crystal	space group	theory	result
C4H4BrCuO4PS	P21/c	r²SCAN+rVV10	effective electron mass in the c direction 23 m_e
GaSiAsTe	P3m1	r²SCAN+rVV10	electron eff. mass (ab plane) 0.22 m_e; effective electron mass in the c direction 0.37 m_e
BaHg₂ZnF₈	P2/m	r²SCAN	me* (5° from [101]) 0.46 m_e; b-axis electron effective mass 0.49 m_e; me* (4° from [101̄]) 0.58 m_e
Tl₂Fe(CO₃)₂	C2/m	r²SCAN+U+rVV10	me*[100] 0.57 m_e; b-axis electron effective mass 0.59 m_e; conduction-band effective mass normal to the (001) plane 7.8 m_e
LaZn3As3	R-3	r²SCAN	electron eff. mass (ab plane) 0.43 m_e; effective electron mass in the c direction 1.4 m_e
Y₃Ga₅TiO₁₄	P321	r²SCAN	electron eff. mass (ab plane) 40 m_e; effective electron mass in the c direction 0.96 m_e
Li₄GaOsO₆	C2	r²SCAN	b-axis electron effective mass 3.1 m_e; effective mass of electrons at an angle of 9° to the crystallographic a axis 8.6 m_e; effective mass of electrons at an angle of 9° to the normal of the ab plane 22 m_e
LiCuMnCl₄	Imma	r²SCAN+U	me*[100] 0.88 m_e; b-axis electron effective mass 0.95 m_e; effective electron mass in the c direction 3.0 m_e
CsTlPbBr₆	P312	r²SCAN+rVV10	electron eff. mass (ab plane) 1.5 m_e; effective electron mass in the c direction 1.1 m_e
HgVTeO₆	C2/c	r²SCAN	me*[100] 1.1 m_e; b-axis electron effective mass 19 m_e; conduction-band effective mass normal to the (001) plane 44 m_e
ScInGeBr6	P312	r²SCAN+rVV10	electron eff. mass (ab plane) 10 m_e; effective electron mass in the c direction 3.0 m_e
CdGa₂Cl₈	C2/m	r²SCAN+rVV10	electron effective mass at 9° from the normal to the bc plane 0.48 m_e; effective mass of electrons at an angle of 9° to the crystallographic c axis 0.56 m_e; b-axis electron effective mass 0.68 m_e
C₂H₂K₂N₈O₅	Pnna	r²SCAN+rVV10	effective electron mass in the c direction 2.2 m_e; b-axis electron effective mass 35 m_e
C16H14Br2N2O2	P21/c	r²SCAN+rVV10	b-axis electron effective mass 1.2 m_e; electron effective mass at 17° from the normal to the bc plane 6.4 m_e; effective mass of electrons at an angle of 17° to the crystallographic c axis 11 m_e
KCdVCl₆	Cc	r²SCAN+U+rVV10	b-axis electron effective mass 14 m_e; me*[100] 38 m_e
LaYSe₃	Pmmn	r²SCAN+rVV10	b-axis electron effective mass 0.34 m_e; me*[100] 0.35 m_e; effective electron mass in the c direction 0.76 m_e